DFT results

r2SCAN+U gives NaAgCu$_{2}$O$_{4}$ (sodium silver copper oxide) in C2/m, No. 12 a shear modulus of 26 GPa and a Young's modulus of 69 GPa. HSE06 predicts that ScTa$_{3}$S$_{6}$ (scandium tantalum sulfide) in P6$_{3}$/mcm, No. 193 has a formation energy of -1.54 eV/atom. r2SCAN gives Ac$_{4}$GeS$_{3}$ in I4/mmm, No. 139 a ratio of the second-greatest to the greatest of the three principal plasma energies of 1, a share of sunlight that a flat surface absorbs of 60 %, a transmittance of daylight through a film 200 nm thick of 0.00 %, a plasmonic quality −ε1/ε2 at 555 nm of 0.00, a reflectance at 555 nm of 25 % and a contrast of the reflectance between polarisations at 555 nm of 8 points. r2SCAN gives LiNi$_{12}$O$_{13}$ (lithium nickel oxide) in R-3, No. 148 a largest atomic moment of 1.55 μB, a magnetisation of 0.00 T, a size of the spin polarisation at Fermi level of 0.00 % and a lead of parallel spins over the best other order of -115 meV per magnetic atom. r2SCAN predicts that Bi$_{3}$Mg$_{2}$Ta$_{3}$O$_{14}$ (bismuth magnesium tantalum oxide) in P1, No. 1 has a formation energy of -2.52 eV/atom. G0W0 with spin-orbit coupling gives Tl$_{2}$BaSnTe$_{4}$ (thallium barium tin telluride) in I-42m, No. 121 a computed band gap of 1.04 eV. r2SCAN gives Na$_{4}$Ca$_{4}$Mn$_{8}$Sn$_{3}$Sb$_{5}$(001) surface in P4mm, No. 99 a surface energy of 0.23 J/m2. HSE06 predicts that SrPb3Dy2Ta2O12 in P21 (remark: 4f levels left out) has a computed band gap of 4.31 eV. PBEsol gives the (111) surface of ZnZr4N6 in C2/m a surface energy of 1.29 J/m2. PBEsol gives intermetallic Nb$_{11}$Bi$_{2}$(001) surface in I4/mmm, No. 139 a work function of 4.12 eV. r2SCAN+rVV10 gives InSb3S6 in P21/m (remark: without LO-TO splitting) a highest zone-center phonon frequency of 342 cm-1. an optimally tuned hybrid (PBE-based) predicts that ordered In$_{0.25}$Ga$_{0.75}$N in Pmn2$_{1}$, No. 31 has a tuned share of exact exchange at short range of 19.6 % and a spread of the Wannier function that it's tuned on of 2.08 Å². r2SCAN predicts that perovskite CaIrO$_{3}$ has a contrast of the reflectance between polarisations at 633 nm of 1 points, a mean ε2 of the transitions between bands from 800 to 2500 nm of 6.9, a mean absorption of a small sphere in water from 700 to 1350 nm of 11.9 μm² per μm³ and a mean absorption of a small sphere in water from 400 to 700 nm of 10.5 μm² per μm³. r2SCAN+U gives PdCr$_{2}$F$_{8}$ (palladium chromium fluoride) in P-1, No. 2 a computed band gap of 1.60 eV. r2SCAN+rVV10 gives ordered CdSe$_{0.25}$S$_{0.75}$ in P-43m, No. 215 a computed band gap of 1.36 eV. HSE06 gives ordered Sn$_{0.5}$Ge$_{0.5}$O$_{2}$ in P2$_{1}$/c, No. 14 (temperature: 300) a lattice thermal conductivity in its best direction at 300 K by the Boltzmann equation in HSE06 of 27.15 W/(m K), a mean lattice thermal conductivity with one isotope of each element at 300 K by the Boltzmann equation in HSE06 of 21.34 W/(m K), a share of the heat-carrying phonons' scattering that is by four-phonon collisions at 300 K by the Boltzmann equation in HSE06 of 2.9 %, a free path beyond which half of the heat is carried at 300 K by the Boltzmann equation in HSE06 of 62.0 nm, a lattice thermal conductivity along a at 300 K by the Boltzmann equation in HSE06 of 27.14 W/(m K) and a lattice thermal conductivity along b at 300 K by the Boltzmann equation in HSE06 of 17.24 W/(m K).